Simulation summary

We ran harmonic transition-state theory on optB88-vdW//rev-vdW-DF2 on the decomposition step of surface-bound cyclic C(CH2CH3)CH2CH2CH2CH to cyclic C(CH2CH3)CH2CH2CHCH plus adsorbed H on Ir(100) (remark: the same calculation in rev-vdW-DF2 missed its lab check on barriers) and found that its log10 of the rate constant of the forward reaction in s⁻¹ at 200 °C is 9.2, its log10 of the rate constant of the forward reaction in s⁻¹ at 300 °C is 9.9, its log10 of the rate constant of the forward reaction in s⁻¹ at 400 °C is 10.4, its log10 kb (s⁻¹ per site, unit coverages) at 300 °C is 5.5 and its log10 of the reactive uptake coefficient per gas-surface collision at T = 300 °C is 0.0.

When the reaction NiCp(NO)* → Ni(cyclo[CCHCHCHCH])(NO)* + H* on Ni-terminated δ-Ni2Si(100) (axes b < a < c) precovered with 2.9 N(CH3)2 per nm² (slab area 1.05 × 10⁻¹⁴ cm² per cell) is calculated with harmonic transition-state theory on r2SCAN+rVV10//rev-vdW-DF2 (remark: the same calculation in rev-vdW-DF2 missed its lab check on clean surfaces' barriers; the layer rearranges into a higher form than its reference, and a lower one may exist; an adsorbate's ring lies on the surface, and has nearly left its metal; the surface itself rearranges; may be too fast, as any rise to the separated fragments isn't counted), the log10 of the rate constant of the forward reaction in s⁻¹ at 200 °C is 4.2, the log10 of the rate constant of the forward reaction in s⁻¹ at 300 °C is 6.1 and the log10 of the rate constant of the forward reaction in s⁻¹ at 400 °C is 7.3.

We ran harmonic transition-state theory on r2SCAN+rVV10//rev-vdW-DF2 on the reaction CoH(PF3)4* → CoH(PF3)3* + PF3* on Si-terminated CoSi2(111) precovered with 2.7 N(CH3)2 per nm² (1.49 nm² cell) (remark: the same calculation in rev-vdW-DF2 missed its lab check on clean surfaces' barriers; may be too fast, as any rise to the separated fragments isn't counted) and found that its log10 of the rate constant of the forward reaction in s⁻¹ at 200 °C is -3.9, its log10 of the rate constant of the forward reaction in s⁻¹ at 300 °C is -0.9, its log10 of the rate constant of the forward reaction in s⁻¹ at 400 °C is 1.3 and its decadic logarithm of the reactive sticking coefficient at 300 °C in the absence of blocking by the layer is -10.7.

When the reaction H2* → 2 H* on Al/Cu-terminated θ-CuAl2(101) is calculated with harmonic transition-state theory on optB88-vdW//rev-vdW-DF2 (remark: the same calculation in rev-vdW-DF2 missed its lab check on barriers; only an estimate, as no saddle converged), the log10 of the rate constant of the forward reaction in s⁻¹ at 200 °C is 2.4, the log10 of the rate constant of the forward reaction in s⁻¹ at 300 °C is 3.6, the log10 of the rate constant of the forward reaction in s⁻¹ at 400 °C is 4.5, the log10 kb (s⁻¹ per site, unit coverages) at 300 °C is 3.3 and the log10 of the reactive uptake coefficient per gas-surface collision at T = 300 °C is -7.7.